Computed values

| Formula | System | Method | Remark | Result |
|---|---|---|---|---|
| amorphous Ga-Zn oxide (Ga:Zn = 2:1) | O atom (bonded to 3 Ga; 3.43 Å from the defect) at an O vacancy (charge +2; the missing O was bonded to 3 Ga; nearest metals Ga at 2.5 Å, Ga at 3.3 Å, Zn at 3.3 Å, Zn at 3.4 Å and Ga at 3.5 Å) | HSE06 on r2SCAN geometries | such values missed their lab check; a learned potential made the glass; includes a lasting rearrangement of the glass | nuclear quadrupole coupling constant C_Q of ¹⁷O 7.08 MHz |
| amorphous indium gallium zinc oxide with an atomic ratio of In:Ga:Zn = 4:1:1 | O atom (bonded to 2 In and 1 Ga at 1.89 to 2.14 Å), melt-quench model no. 5, without defects | r2SCAN with semicore states | such values missed their lab check; a learned potential made the glass | nuclear quadrupole coupling constant C_Q of ¹⁷O 4.84 MHz |
| amorphous ternary oxide containing indium and zinc in a mole ratio of 1 to 2 | O atom (bonded to 1 In and 3 Zn; 3.06 Å from the defect) at an O vacancy holding one H (charge +1; as H on metal; the missing O was bonded to 3 In and 2 Zn; nearest metals Zn at 1.9 Å, In at 2.1 Å, In at 2.5 Å, In at 2.7 Å and Zn at 2.7 Å) | LAK on r2SCAN geometries | such values missed their lab check; a learned potential made the glass | nuclear quadrupole coupling constant C_Q of ¹⁷O 2.38 MHz |
| amorphous ternary oxide containing indium and zinc in a mole ratio of 1 to 5 | O atom (bonded to 4 Zn; 2.74 Å from the defect) at interstitial H (charge -1; as H on metal; nearest metals Zn at 1.6 Å, Zn at 1.9 Å, Zn at 2.1 Å, Zn at 3.0 Å and Zn at 3.1 Å) | LAK on r2SCAN geometries | such values missed their lab check; a learned potential made the glass; usually not the lowest form at this charge; the sign means little, as η is near 1 | nuclear quadrupole coupling constant C_Q of ¹⁷O 1.15 MHz |
| amorphous ternary oxide containing indium and gallium in a mole ratio of 1 to 2 | O atom (bonded to 1 In and 2 Ga; 2.65 Å from the defect) at an O vacancy holding two H (charge 0; as two H on metals; the missing O was bonded to 3 Ga; nearest metals Ga at 1.9 Å, Ga at 2.3 Å, Ga at 2.7 Å, Ga at 3.0 Å and Ga at 3.3 Å) | r2SCAN | such values missed their lab check; a learned potential made the glass; includes a lasting rearrangement of the glass | nuclear quadrupole coupling constant C_Q of ¹⁷O 5.69 MHz; electric field gradient asymmetry parameter 0.18 |
| amorphous In-Ga-Zn oxide (In:Ga:Zn = 10:1:1) | O atom (bonded to 4 In at 2.07 to 2.22 Å), defect-free, quenched sample 6 | LAK on r2SCAN geometries | such values missed their lab check; a learned potential made the glass | nuclear quadrupole coupling constant C_Q of ¹⁷O 2.51 MHz |
| amorphous ternary oxide containing indium and zinc in a mole ratio of 1 to 3 | O atom (bonded to 2 In and 2 Zn; 2.65 Å from the defect) at an O vacancy (charge 0; the missing O was bonded to 2 In and 2 Zn; nearest metals In at 1.5 Å, In at 2.0 Å, Zn at 2.5 Å, Zn at 2.9 Å and Zn at 3.0 Å) | LAK on r2SCAN geometries | such values missed their lab check; a learned potential made the glass; includes a lasting rearrangement of the glass | nuclear quadrupole coupling constant C_Q of ¹⁷O 2.11 MHz |
| amorphous In-Ga-Zn oxide (In:Ga:Zn = 1:1:2) | O atom (bonded to 2 Ga and 1 Zn at 1.86 to 1.99 Å), defect-free, quenched sample 8 | LAK on r2SCAN geometries | such values missed their lab check; a learned potential made the glass | nuclear quadrupole coupling constant C_Q of ¹⁷O 4.78 MHz |